Simulation summary

Task: estimate the r²SCAN result for Ce₂Pt₅RhB₂ (space group #139) (remark: doubtful: it includes the strain energy of another functional's geometry).
Answer: enthalpy of mixing ΔH_mix from the Pm-3m end members CeRh₃B and CePt₃B 11.41 meV per atom